| Formula | System | Method | Remark | Energy barrier from the adsorbed state [eV] | Apparent activation barrier relative to the separated reactants [eV] | Reverse barrier [eV] |
|---|---|---|---|---|---|---|
| OH-covered amorphous SiO$_2$ (4.1 nm⁻²) | etch step (*O)3SiF + HF(g) → (*O)2SiF2 + *OH (HF breaking the Si-O back bond, with a neighbouring group of the surface as the proton's relay), one Si at the site coordinated before the step to F at 1.59 Å and O at 1.60, 1.63 and 1.63 Å, 1.45 nm² simulation cell | RPBE//r2SCAN+rVV10 | r2SCAN+rVV10 missed its lab check on barriers; one patch of a glass that a learned potential made; one site of one small amorphous model; the reference surface relaxed to a lower form; the surface is metastable, as it has a lower form | 1.88 | 1.59 | 2.79 |